Computed values

* reaction MoH2Cp2(g) + 5 HCHO(g) → Mo(s) + 5 C2H2(g) + 5 CO(g) + 6 H2(g): RPBE//rev-vdW-DF2 (remark: this method missed its lab check, putting depositions too far uphill) electronic reaction energy ΔE_r 11.31 eV, free energy change of the reaction at 200 °C, 1 bar of each gas 3.04 eV, free energy change of the reaction at 300 °C, 1 bar of each gas 1.59 eV, free energy change of the reaction at 400 °C, 1 bar of each gas 0.13 eV